Computed values

| Formula | Theory | Remark | Distance from the central Se to the ligand I atom [Å] | IAO atomic charge at the Se center [e] | q_Bader(Se), central atom [e] |
|---|---|---|---|---|---|
| gaseous SeI | PBE0-D3(BJ) | spin-orbit coupling is treated only roughly | 2.440 | -0.10 | -0.04 |